DFT results

* clean (001)-oriented C54 TiSi2 surface, C atom (bonded to 3 H, and to Si of the surface) of intact adsorbed CH3, areal coverage of 0.64 per square nanometer: RPBE ΔSCF on r2SCAN+rVV10 geometries (remark: its lab check passed, but had no case like this; the thin slab distorts; the surface is metastable, as it has a lower form) core-level C 1s binding energy (from the Fermi level, calibrated to one measured line) 284.32 eV
* TiN(111) with NH adsorbed at 100% of the lattice positions that the next N atoms would occupy, C atom (in C2H6Al; bonded to 3 H and Al; one of 2 alike) of the adsorbed product of the step N-H* + AlMe3 → N-AlMe2* + CH4, areal coverage of 1.08 per square nanometer: PBEsol ΔSCF on r2SCAN+rVV10 geometries (remark: its lab check passed, but had no case like this; an idealized termination; the product may have lower forms; the hole is probably overscreened in this small cell) core-level C 1s binding energy (from the Fermi level, calibrated to one measured line) 283.97 eV
* clean c-TaN(100) with a distorted structure, C atom (bonded to 3 H and O) of intact adsorbed SiMe3(OMe), areal coverage of 0.65 per square nanometer: PBEsol ΔSCF on r2SCAN+rVV10 geometries (remark: its lab check passed, but had no case like this; the thin slab distorts; the surface is metastable, as it has a lower form; the slab is probably too thin, so it may be 0.4 eV off; at best metastable, as a reacted form is lower) core-level C 1s binding energy (from the Fermi level, calibrated to one measured line) 287.34 eV
* a-Al2O3 with OH coverage of 7.2 nm⁻², C atom (in a molecule with no bond to the surface; bonded to 3 C and Ru; one of 2 alike) of intact adsorbed tricarbonyl(2,3-dimethylbutadiene)ruthenium, areal coverage of 0.90 per square nanometer: HSE06 ΔSCF on r2SCAN+rVV10 geometries (remark: its lab check passed, but had no case like this; one small patch, and a learned potential made the glass; the surface is metastable, as it has a lower form) core-level C 1s binding energy (from the vacuum level of the adsorbate-free surface, calibrated to one measured line) 290.63 eV
* AlN(0001) with 0.75 F per top-layer Al atom, C atom (bonded to 3 H and Al, and to Al of the surface) of intact adsorbed AlMe2Cl, areal coverage of 1.00 per square nanometer: HSE06 ΔSCF on r2SCAN+rVV10 geometries (remark: its lab check passed, but had no case like this; the slab has an unscreened polarization field; the slab's own field lowers the top's lines by roughly 0.55 eV against the substrate's; at best metastable, as a reacted form is lower; a bond of the surface opens) core-level C 1s binding energy (from the vacuum level of the adsorbate-free surface, calibrated to one measured line) 290.33 eV
* pristine tungsten (110) substrate, C atom (in C8H24N4Ta; bonded to 3 H and N; one of 8 alike) of the adsorbed product of the step Ta(NMe2)5 → Ta(NMe2)4* + NMe2*, areal coverage of 0.88 per square nanometer: r2SCAN ΔSCF on r2SCAN+rVV10 geometries (remark: its lab check passed, but had no case like this; the product may have lower forms) core-level C 1s binding energy (from the Fermi level, calibrated to one measured line) 285.75 eV
* low-cristobalite SiO2 (101) facet carrying trimethylsilyloxy groups at 2.4/nm² and OH at 2.4/nm², C atom (in a molecule with no bond to the surface; bonded to 3 H and N; one of 4 alike) of intact adsorbed Hf(NEtMe)4, areal coverage of 0.61 per square nanometer: HSE06 ΔSCF on r2SCAN+rVV10 geometries (remark: its lab check passed, but had no case like this; one of several forms of this termination) core-level C 1s binding energy (from the vacuum level of the adsorbate-free surface, calibrated to one measured line) 289.95 eV
* monoclinic ZrO2(-111) hydroxylated to 4.5 bridged OH groups/nm², C atom (bonded to 3 H and N; the higher in binding energy of 2 such) of intact adsorbed 1,3-dimethylimidazol-2-ylidene, areal coverage of 0.75 per square nanometer: HSE06 ΔSCF on r2SCAN+rVV10 geometries (remark: its lab check passed, but had no case like this; a bond of the surface opens) core-level C 1s binding energy (from the vacuum level of the adsorbate-free surface, calibrated to one measured line) 291.47 eV
* bare (10-10) face of GaN, C atom (in CH3; bonded to 3 H, and to Ga of the surface; one of 2 alike) of reacted AlMe3 (split into CH3Al (on Ga and N) and 2 × CH3 (on Ga)), areal coverage of 1.01 per square nanometer: HSE06 ΔSCF on r2SCAN+rVV10 geometries (remark: its lab check passed, but had no case like this; other products may be lower) core-level C 1s binding energy (from the vacuum level of the adsorbate-free surface, calibrated to one measured line) 288.35 eV
* a-HfO2 with OH coverage of 6.7 nm⁻², C atom (bonded to 3 H and N) of intact adsorbed MeNH2, areal coverage of 0.84 per square nanometer: HSE06 ΔSCF on r2SCAN+rVV10 geometries (remark: its lab check passed, but had no case like this; one small patch, and a learned potential made the glass) core-level C 1s binding energy (from the vacuum level of the adsorbate-free surface, calibrated to one measured line) 290.88 eV
* β-Si3N4(0001) with 6.0 F and 6.0 NH per nm², C atom (in C6H18N3Zr; bonded to 3 H and N; one of 6 alike) of reacted Zr(NMe2)4 (split into C6H18FN3Zr (with F from the slab, with no bond to the surface) and C2H6N (on Si)), coverage 0.67 per nm²: HSE06 ΔSCF on r2SCAN+rVV10 geometries (remark: its lab check passed, but had no case like this; other products may be lower) core-level C 1s binding energy (from the vacuum level of the adsorbate-free surface, calibrated to one measured line) 290.99 eV
* pristine tantalum (110) substrate, C atom (bonded to H and 2 C, and to 2 Ta of the surface; C-C 1.50 Å, C-surface Ta 2.37 to 2.45 Å) of intact adsorbed pyridine, areal coverage of 0.81 per square nanometer: r2SCAN ΔSCF on r2SCAN+rVV10 geometries (remark: its lab check passed, but had no case like this) core-level C 1s binding energy (from the Fermi level, calibrated to one measured line) 284.14 eV
* O(2×1)/Mo(110) with threefold-hollow adsorption at θ_O = 0.5, C atom (bonded to 3 H and N; one of 4 alike) of intact adsorbed Hf(NEtMe)4, areal coverage of 0.55 per square nanometer: PBEsol ΔSCF on r2SCAN+rVV10 geometries (remark: its lab check passed, but had no case like this; at best metastable, as a reacted form is lower) core-level C 1s binding energy (from the Fermi level, calibrated to one measured line) 284.92 eV
* Si(111) slab with every first-layer Si terminated by a single CH3, surface C atom (bonded to 3 H, and to F of the adsorbate; 2.6 Å above the adsorbate-free surface's top heavy atom) beside reacted F2 (split into CH3F (with CH3 from the slab, with no bond to the surface) and F (on Si)), areal coverage of 0.87 per square nanometer: HSE06 ΔSCF on r2SCAN+rVV10 geometries (remark: other products may be lower) core-level C 1s binding energy (from the vacuum level of the adsorbate-free surface, calibrated to one measured line) 291.93 eV
* bare (110) face of NiAl, C atom (bonded to H and 2 C; one of 5 alike) of intact adsorbed phenol, areal coverage of 1.08 per square nanometer: RPBE ΔSCF on r2SCAN+rVV10 geometries (remark: its lab check passed, but had no case like this) core-level C 1s binding energy (from the Fermi level, calibrated to one measured line) 284.57 eV
* 0.25 ML O(fcc)/Ir(111)-(2×2), C atom (bonded to 3 H and C) of intact adsorbed EtCOOH, areal coverage of 0.98 per square nanometer: r2SCAN ΔSCF on r2SCAN+rVV10 geometries (remark: its lab check passed, but had no case like this; at best metastable, as a reacted form is lower; the hole is probably overscreened in this small cell) core-level C 1s binding energy (from the Fermi level, calibrated to one measured line) 284.75 eV
* H/Si0.5Ge0.5(100)-(2×1) with two H per dimer, one on each atom, C atom (in C9H17N2Zr; bonded to H, 2 C and Zr; one of 5 alike) of the adsorbed product of the step Si-H* + ZrCp(NMe2)3 → Si-Zr(C5H5)(NMe2)2* + HNMe2, areal coverage of 0.82 per square nanometer: r2SCAN ΔSCF on r2SCAN+rVV10 geometries (remark: its lab check passed, but had no case like this; one random arrangement of the alloy; the product may have lower forms) core-level C 1s binding energy (from the vacuum level of the adsorbate-free surface, calibrated to one measured line) 289.64 eV
* bixbyite-phase Y2O3(111) after hydroxylation, with 3.1 OH/nm² in bridging positions, C atom (in C5HF6O2; bonded to O and 2 C; one of 2 alike) of reacted hexafluoroacetylacetone (enol) (split into C5HF6O2 (on Y) and H (on O)), areal coverage of 0.52 per square nanometer: PBEsol ΔSCF on r2SCAN+rVV10 geometries (remark: its lab check passed, but had no case like this; other products may be lower; less sure, as electrons probably drifted into a level that the hole pulls down) core-level C 1s binding energy (from the vacuum level of the adsorbate-free surface, calibrated to one measured line) 291.67 eV
* bare diamond(100), with symmetric dimers (2×1), surface C atom (bonded to 3 C, and to C of the adsorbate; level with the adsorbate-free surface's top heavy atom) beside reacted acetic acid (split into C2H3O2 (on C) and H (on C)), coverage 0.99 per nm²: HSE06 ΔSCF on r2SCAN+rVV10 geometries (remark: other products may be lower) core-level C 1s binding energy (from the vacuum level of the adsorbate-free surface, calibrated to one measured line) 290.47 eV, core-level C 1s binding-energy shift (relative to the substrate's own line) -0.53 eV
* pristine p(2×2)-reconstructed Ge(100) with buckled dimers, C atom (in CH3In; bonded to 3 H and In) of the adsorbed product of the step InMe2* → InMe* + Me* (earlier: InMe3 dissociates at its bond to Me), areal coverage of 0.78 per square nanometer: r2SCAN ΔSCF on r2SCAN+rVV10 geometries (remark: its lab check passed, but had no case like this; the product may have lower forms) core-level C 1s binding energy (from the vacuum level of the adsorbate-free surface, calibrated to one measured line) 288.22 eV
* bare (110) face of In0.5Ga0.5As, C atom (bonded to H and 2 C) of intact adsorbed hexafluoroacetylacetone (enol), areal coverage of 0.69 per square nanometer: PBEsol ΔSCF on r2SCAN+rVV10 geometries (remark: its lab check passed, but had no case like this; the alloy is an ordered stand-in) core-level C 1s binding energy (from the vacuum level of the adsorbate-free surface, calibrated to one measured line) 289.18 eV
* pristine copper (111) substrate, C atom (bonded to 3 H and C; one of 2 alike) of intact adsorbed HNEt2, areal coverage of 1.14 per square nanometer: RPBE ΔSCF on r2SCAN+rVV10 geometries (remark: its lab check passed, but had no case like this; the hole is probably overscreened in this small cell) core-level C 1s binding energy (from the Fermi level, calibrated to one measured line) 285.00 eV
* bare β-Ga2O3(010), C atom (bonded to O and 2 C, and to O of the surface) of intact adsorbed hexafluoroacetylacetone (enol), coverage 0.73 per nm²: PBEsol ΔSCF on r2SCAN+rVV10 geometries (remark: its lab check passed, but had no case like this; the surface is metastable, as it has a lower form; at best metastable, as a reacted form is lower; a bond of the surface opens) core-level C 1s binding energy (from the vacuum level of the adsorbate-free surface, calibrated to one measured line) 294.46 eV
* bare, unpassivated NiSi(010) (space group No. 62, Pnma setting, b shortest), C atom (in C8H24N4Ta; bonded to 3 H and N; one of 8 alike) of reacted Ta(NMe2)5 (split into C8H24N4Ta (on Ni and Si) and C2H6N (on Ni and Si)), areal coverage of 0.44 per square nanometer: RPBE ΔSCF on r2SCAN+rVV10 geometries (remark: its lab check passed, but had no case like this; the thin slab distorts; the surface is metastable, as it has a lower form; other products may be lower; a charge-transfer final state, so the main line may lie higher) core-level C 1s binding energy (from the Fermi level, calibrated to one measured line) 286.34 eV
* hydroxylated anatase TiO2(001), with 4.7 terminal OH per nm², C atom (in C5H9N2, which has no bond to the surface; bonded to H and 2 N) of reacted 1,3-dimethylimidazol-2-ylidene (turned into C5H9N2 (with H from the slab, with no bond to the surface)), coverage 0.78 per nm²: HSE06 ΔSCF on r2SCAN+rVV10 geometries (remark: the real surface's full reconstruction is left out; other products may be lower) core-level C 1s binding energy (from the vacuum level of the adsorbate-free surface, calibrated to one measured line) 293.61 eV
* pristine ruthenium (0001) substrate, C atom (in C14H18Ru; bonded to 3 C and Ru) of reacted Ru(EtCp)2 (rearranged), areal coverage of 0.99 per square nanometer: RPBE ΔSCF on r2SCAN+rVV10 geometries (remark: its lab check passed, but had no case like this; other products may be lower; a charge-transfer final state, so the main line may lie higher) core-level C 1s binding energy (from the Fermi level, calibrated to one measured line) 284.67 eV
* amorphous InGaZnO4 with 6.9 OH per nm², C atom (in C6H16HfN2; bonded to 3 H and C; 2.7 Å above the adsorbate-free surface's top heavy atom) of the adsorbed product of the step O-H* + O-Hf(NEtMe)3* → (O)2Hf(NEtMe)2* + HNEtMe (earlier: Hf(NEtMe)4 binds at O-H and loses NEtMe as HNEtMe), coverage 0.86 per nm²: PBEsol ΔSCF on r2SCAN+rVV10 geometries (remark: its lab check passed, but had no case like this; one small patch, and a learned potential made the glass; the surface is metastable, as it has a lower form; the product may have lower forms) core-level C 1s binding energy (from the vacuum level of the adsorbate-free surface, calibrated to one measured line) 290.25 eV
* non-passivated (11-20) surface of 4H-SiC, C atom (in CH3; bonded to 3 H, and to Si of the surface) of reacted SiMe3(NMe2) (split into C4H12NSi (on C and Si) and CH3 (on Si)), areal coverage of 0.93 per square nanometer: PBEsol ΔSCF on r2SCAN+rVV10 geometries (remark: its lab check passed, but had no case like this; other products may be lower) core-level C 1s binding energy (from the vacuum level of the adsorbate-free surface, calibrated to one measured line) 288.86 eV, core-level C 1s binding-energy shift (relative to the substrate's own line) 0.76 eV
* bare (110) face of GaAs, C atom (bonded to 2 H, C and Al, and to Ga of the surface) of intact adsorbed AlEt3, areal coverage of 0.74 per square nanometer: HSE06 ΔSCF on r2SCAN+rVV10 geometries (remark: its lab check passed, but had no case like this; partly dissociated, with a bond stretched by over 18%) core-level C 1s binding energy (from the vacuum level of the adsorbate-free surface, calibrated to one measured line) 289.08 eV